[rev-vdW-DF2] adlayer of TiCp on Si/Ti-terminated C54-TiSi2(131) (axes a < b < c), supercell area of 1.11 nm² (remark: not checked against measurements; at best metastable in rev-vdW-DF2): ΔEf per adsorbate at 5.4 nm^-2 vs. Ti(s), CH4(g), H2(g), mean = 4.54 eV
[RPBE//rev-vdW-DF2] an adlayer of atomic N on Al-terminated γ-TiAl(110), 1.37 nm² cell (remark: not checked against measurements; lies above a mixture of thinner and denser layers in rev-vdW-DF2): adsorbate formation energy averaged over the layer, 4.4 nm⁻², with the chemical potential set by N2(g) = -1.25 eV
[rev-vdW-DF2] an adlayer of SiCl on Ru(0001), 1.02 nm² cell (remark: at best metastable in rev-vdW-DF2; a forced packing, past saturation): mean formation energy per adsorbate at 15.7 per nm², referenced to SiH4(g), HCl(g) and H2(g) = -0.24 eV
[RPBE//rev-vdW-DF2] atomic F adlayer on Al/Ir-terminated IrAl(110), supercell area of 1.02 nm² (remark: not checked against measurements; the surface itself rearranges; may be far too high, as forms that rebuild the surface were set aside): adsorbate formation energy averaged over the layer, 11.7 nm⁻², with the chemical potential set by F2(g) = -3.09 eV, adsorbate formation energy averaged over the layer, 13.7 nm⁻², with the chemical potential set by F2(g) = -3.09 eV
[r2SCAN+rVV10//rev-vdW-DF2] H adlayer on the Al-terminated θ-CuAl2(001) surface, supercell area of 1.46 nm² (remark: not checked against measurements; the surface itself rearranges): adsorbate formation energy averaged over the layer, 13.7 nm⁻², with the chemical potential set by H2(g) = -0.11 eV, adsorbate formation energy averaged over the layer, 16.4 nm⁻², with the chemical potential set by H2(g) = -0.10 eV, adsorbate formation energy averaged over the layer, 24.0 nm⁻², with the chemical potential set by H2(g) = -0.06 eV
[r2SCAN+rVV10//rev-vdW-DF2] an adlayer of atomic F on Si-terminated Mo5Si3(110), 1.01 nm² cell (remark: not checked against measurements; the surface itself rearranges; at best metastable in rev-vdW-DF2): adsorbate formation energy averaged over the layer, 15.9 nm⁻², with the chemical potential set by F2(g) = -3.76 eV
[rev-vdW-DF2] Al-terminated Al3Ta(110) with an adlayer of CH3O, supercell area of 1.4 nm² (remark: not checked against measurements; the surface itself rearranges; lies above a mixture of thinner and denser layers in rev-vdW-DF2): mean formation energy per adsorbate at 12.2 per nm², referenced to CH4(g), H2O(g) and H2(g) = 0.10 eV
[RPBE//rev-vdW-DF2] an adlayer of EtCp on Rh(211), 1.07 nm² cell (remark: not checked against measurements; a forced packing, past saturation): average formation energy per adsorbate at a coverage of 4.7 nm⁻², relative to gas-phase CH4 and H2 = 9.09 eV
[r2SCAN+rVV10//rev-vdW-DF2] atomic H adlayer on Co/Si-terminated CoSi2(110), supercell area of 1.21 nm² (remark: not checked against measurements; the surface itself rearranges; at best metastable in rev-vdW-DF2): adsorbate formation energy averaged over the layer, 23.9 nm⁻², with the chemical potential set by H2(g) = -0.10 eV
[optB88-vdW//rev-vdW-DF2] an adlayer of CN on Ru/Si-terminated CsCl-type RuSi(110), 0.97 nm² cell (remark: not checked against measurements; the surface itself rearranges; at best metastable in rev-vdW-DF2): mean formation energy per adsorbate at 12.3 per nm², referenced to CH4(g), NH3(g) and H2(g) = 3.15 eV
[rev-vdW-DF2] acetylacetonate adsorbed on Mo(111), 1.2 nm² cell, acac: acetylacetonate (remark: not checked against measurements): mean formation energy per adsorbate at 0.8 per nm², referenced to CH4(g), H2O(g) and H2(g) = 2.35 eV, mean formation energy per adsorbate at 1.7 per nm², referenced to CH4(g), H2O(g) and H2(g) = 2.35 eV, mean formation energy per adsorbate at 2.5 per nm², referenced to CH4(g), H2O(g) and H2(g) = 2.58 eV, mean formation energy per adsorbate at 3.3 per nm², referenced to CH4(g), H2O(g) and H2(g) = 2.91 eV, mean formation energy per adsorbate at 4.2 per nm², referenced to CH4(g), H2O(g) and H2(g) = 3.49 eV
[rev-vdW-DF2] Hf/N-terminated HfN(100) with additional Hf adatoms on top, supercell area of 1.03 nm² (remark: not checked against measurements; lies above a mixture of thinner and denser layers in rev-vdW-DF2; the program warned about an electronic state): mean formation energy per adsorbate at 1.9 per nm², against Hf(s) = 1.48 eV, mean formation energy per adsorbate at 3.9 per nm², against Hf(s) = 0.92 eV, mean formation energy per adsorbate at 5.8 per nm², against Hf(s) = 0.63 eV, mean formation energy per adsorbate at 6.8 per nm², against Hf(s) = 0.54 eV, mean formation energy per adsorbate at 7.8 per nm², against Hf(s) = 0.36 eV, mean formation energy per adsorbate at 8.8 per nm², against Hf(s) = 0.22 eV